First-principles data

We ran SevenNet-l3i5 (machine-learned potential) on tetragonal Al2CuNiRu2Ti2 (space group P-4m2, No. 115) and found that its compression modulus is 184 GPa.